Simulation summary

formula; symmetry; case; theory; remark; result
β-Sr₂SiO₄; -; (001) slab; r2SCAN; about 1.2 eV more on a face of like energy; IE (semilocal DFT) 4.46 eV
farringtonite Mg₃P₂O₈; -; (101̄) slab; r2SCAN; -; "IE (semilocal DFT) 8.46 eV; electron affinity (semilocal DFT) 2.56 eV"
Cu2HgSiTe2S2; C2; (101) surface; r²SCAN+rVV10; -; "IE (semilocal DFT) 5.11 eV; electron affinity (semilocal DFT) 4.70 eV"
Ga₅AgSe₈; P4̄2m; (102) slab; r²SCAN+rVV10; from the mean of two unlike faces; "IE (semilocal DFT) 5.54 eV; electron affinity (semilocal DFT) 4.64 eV"
ordered In₀.₅GaAl₀.₅O₃; P2₁/m; (100) slab, against: SiC; r2SCAN; -; "IE (semilocal DFT) 6.84 eV; electron affinity (semilocal DFT) 3.95 eV"
Al₂Te₄O₁₁; P2₁/c; (102̄) slab, atoms: as cut; r²SCAN+rVV10; -; "IE (semilocal DFT) 6.91 eV; electron affinity (semilocal DFT) 3.74 eV"
Ta₂NdO₆F; Imma; (110) slab, atoms: as cut; r²SCAN+rVV10; 4f levels left out; "IE (semilocal DFT) 8.74 eV; electron affinity (semilocal DFT) 5.05 eV"
ScBiO₄; P2/c; (100) slab, atoms: as cut; r2SCAN; -; "IE (semilocal DFT) 5.46 eV; electron affinity (semilocal DFT) 3.90 eV"